Computed values

GGA-PBEsol predicts that MnBa2B2O6 (space group C2/m) (ferromagnetic) has a computed band gap Eg of 1.8 eV.